r2SCAN meta-GGA predicts that titanium hafnium niobium nitride (TiHfNbN3) (No. 156) has a density of states within about 0.2 eV of the Fermi level of 0.367 states/eV per atom.
MACE-MPA-0 (machine-learned potential) predicts that CaNiPCl (No. 119) (remark: without LO-TO splitting) has a highest zone-center phonon of 365 cm-1.
DFT (PBE) predicts that lanthanum yttrium cobalt phosphide (LaYCo4P4) (No. 12) has a density of states within about 0.2 eV of the Fermi level of 0.449 states/eV per atom, a spin polarisation near the Fermi level of 1.45 % and a largest spin moment on one atom of 0.752 μB.
DFT (PBE) gives RuPdTiSi6 (P3m1) a density of states within about 0.2 eV of the Fermi level of 0.460 states/eV per atom.
DFT (PBEsol) predicts that ordered Sn0.75Ge0.25Se (No. 139) (remark: doubtful: the cells may differ in a second way, such as a distortion that only some of them made, so their differences needn't come from the stated change) has an energy relative to the P4/mmm order of -1.116 meV/atom.
DFT (PBE) predicts that Ti3AlC2 MAX phase has a formation energy of -0.82 eV/atom.
SevenNet-0 (machine-learned potential) predicts that potassium indium fluoride (KInF4) (No. 140) (remark: doubtful) has a volume of 14.7 Å³/atom.
PET-OMat-S (machine-learned potential) predicts that ordered Sn0.5Ge1.5SiN4 (No. 6) (biaxially strained by +1.5% in the (001) plane, cell otherwise fixed) has an energy relative to the unstrained cell of 5.522 meV/atom and a mean in-plane stress, positive in tension of 4.582 GPa.